Simulation summary

## IrRu5MoW in P1
HSE results
remark: doubtful: it includes the strain energy of another functional's geometry
ΔE relative to the Amm2 configuration: 0.490 meV atom⁻¹

## SnGa2Pd3Sr3 in Imm2
optB88-vdW results
remark: doubtful: it includes the strain energy of another functional's geometry
ΔE relative to the Amm2 configuration: -3.006 meV atom⁻¹

## GaAl3SbPAs2 in Imm2, Imm2 order with 50% unlike pairs
HSE results
ΔE relative to the Amm2 configuration: 14.29 meV atom⁻¹

## Ba2Mg6Si2Ge in Ima2
LDA results
remark: doubtful: it includes the strain energy of another functional's geometry
ΔE relative to the Amm2 configuration: 0.075 meV atom⁻¹

## ordered Sn0.25Ge0.125Si0.625 in Imm2
HSE results
ΔE relative to the Amm2 configuration: 11.80 meV atom⁻¹

## VNbB2 in P-1
MS-PBEl results
remark: doubtful: it includes the strain energy of another functional's geometry
ΔE relative to the Amm2 configuration: 19.11 meV atom⁻¹

## ordered Ta1.5Nb0.5Ru in C2/m
OFR2 results
remark: doubtful: it includes the strain energy of another functional's geometry
ΔE relative to the Amm2 configuration: -0.113 meV atom⁻¹

## ordered Ba0.5Sr0.5ZrO3 in P4/mmm
GGA-PBEsol results
remark: doubtful: the cells may differ in a second way, such as a distortion that only some of them made, so their differences needn't come from the stated change
ΔE relative to the Amm2 configuration: 1.869 meV atom⁻¹

## ordered Ge0.25Sn0.75Te0.25Se0.75 in Immm
HSE results
remark: doubtful: it includes the strain energy of another functional's geometry
ΔE relative to the Amm2 configuration: 12.95 meV atom⁻¹

## Al4CuPtCaSr in P1
HSE results
remark: doubtful: it includes the strain energy of another functional's geometry
ΔE relative to the Amm2 configuration: 4.637 meV atom⁻¹

## ordered Cd0.75Hg0.25Se0.25S0.75 in P1
HSE03 results
remark: doubtful: it includes the strain energy of another functional's geometry
ΔE relative to the Amm2 configuration: 2.157 meV atom⁻¹

## ordered Ga0.5Al0.5BAs2 in P1
PBEsol+D3(BJ) results
remark: doubtful: it includes the strain energy of another functional's geometry
ΔE relative to the Amm2 configuration: 23.52 meV atom⁻¹

## InGa2BP4 in Pm
GFN1-xTB (tight binding) results
ΔE relative to the Amm2 configuration: -18.26 meV atom⁻¹

## Au2VNb3 in P1
HISS results
remark: doubtful: it includes the strain energy of another functional's geometry
ΔE relative to the Amm2 configuration: 14.44 meV atom⁻¹

## ordered Cd0.25Hg0.75S0.5Te0.25Se0.25 in Imm2, Imm2 atomic arrangement with 50% mixed pairs
Stillinger-Weber (force field) results
ΔE relative to the Amm2 configuration: -11.18 meV atom⁻¹

## LiPdSr2As2 in Pmma
SCAN+rVV10 results
remark: doubtful: it includes the strain energy of another functional's geometry
ΔE relative to the Amm2 configuration: 29.04 meV atom⁻¹